Computed values

When interstitial P in Ni in Fm-3m (ferromagnetic, under 1 bar of P2, if no compound forms) is calculated with RPBE (remark: not checked against measurements), the log₁₀ solubility of P (P/host atomic ratio) at 100 °C is -11.1, the log₁₀ solubility of P (P/host atomic ratio) at 400 °C is -8.4 and the log₁₀ solubility of P (P/host atomic ratio) at 800 °C is -7.1.
We ran DFT (r2SCAN) on a phosphorus interstitial (P_i) in TiC in Fm-3m, cubic (P pushes one C aside and takes its lattice position, PH3/H2 atmosphere at 1 bar of each gas, barring compound formation) (remark: not checked against measurements; the lowest interstitial has a host atom off its site, which may take a high barrier to reach; in the undisturbed crystal it would dissolve less, bind to vacancies more strongly and perhaps move faster) and found that its log₁₀ solubility of P (P/host atomic ratio) at 100 °C is -54.6, its log₁₀ solubility of P (P/host atomic ratio) at 400 °C is -29.6 and its log₁₀ solubility of P (P/host atomic ratio) at 800 °C is -17.9.
When one phosphorus atom captured by a single vacancy in Co in Fm-3m, cubic (FM, with equilibrium vacancies, at 1 bar P2, compound formation neglected) is calculated with r2SCAN on rescaled RPBE geometries (remark: not checked against measurements; this functional tends to overestimate metals' moments; beyond the dilute limit, so only a formal value), the log₁₀ solubility of P (P/host atomic ratio) at 100 °C is 10.4, the log₁₀ solubility of P (P/host atomic ratio) at 400 °C is 4.1 and the log₁₀ solubility of P (P/host atomic ratio) at 800 °C is 1.2.
We ran r2SCAN+rVV10 on rescaled r2SCAN geometries on one phosphorus atom captured by a single vacancy in Ti in P63/mmc, hexagonal (equilibrated vacancies, P_P2 = 1 bar, provided no compound phase forms) (remark: not checked against measurements; beyond the dilute limit, so only a formal value) and found that its log₁₀ solubility of P (P/host atomic ratio) at 100 °C is 35.9, its log₁₀ solubility of P (P/host atomic ratio) at 400 °C is 18.0 and its log₁₀ solubility of P (P/host atomic ratio) at 800 °C is 9.8.